DFT-HSE06 predicts that ZnGaAsS (space group No. 25) has a calculated least direct gap of 1.69 eV.

Boltzmann equation in r2SCAN gives B₂O₃ (space group No. 206) (temperature: 300) a mean width of the phonons, as a share of their frequency, at 300 K by the Boltzmann equation in r2SCAN of 24.60 %.